According to r2SCAN, a random mixed crystal of GdGaxSc1−xO3 (x = 0.875) (Pnma) has a formation energy of -3.04 eV/atom.

At the r2SCAN level, orthorhombic Cu2V2O7 (copper pyrovanadate) (Fdd2) shows a formation energy of -1.88 eV/atom.

According to r2SCAN, a random mixed crystal of ZnxCd1−xS (x = 0.636) (F-43m) has a formation energy of -0.90 eV/atom.

According to r2SCAN, hexagonal TiP (titanium phosphide) (P63/mmc) has a formation energy of -1.31 eV/atom. Measurements on it find a formation enthalpy of -282.8 kJ/mol (298 K, relative to red phosphorus).

At the r2SCAN level, a random mixed crystal of SrHfxSn1−xO3 (x = 0.75) (I4/mcm) (remark: The cell didn't keep the structure that is given, since the atoms of one kind of site moved 0.32 Å together, so its values are those of a distorted form) shows a formation energy of -3.36 eV/atom.

According to r2SCAN, hexagonal Ba3BO3As (P63/mmc) has a formation energy of -2.54 eV/atom.

At the r2SCAN level, hexagonal RhSc6Te2 (P-62m) shows a formation energy of -0.87 eV/atom.

According to r2SCAN+rVV10, a random mixed crystal of MgxZn1−xSe (x = 0.375) (P63mc) has a formation energy of -1.05 eV/atom.

At the r2SCAN level, a random alloy of Gd0.875Y0.125AlO3 (Pnma) shows a formation energy of -3.58 eV/atom.

According to r2SCAN+U, BiMn7O12 (Cm) has a formation energy of -1.92 eV/atom.

According to r2SCAN, GaAl3N4 (Pm) has a formation energy of -1.38 eV/atom.

According to r2SCAN+rVV10, MnVS4 (C2/m) has a formation energy of -0.90 eV/atom.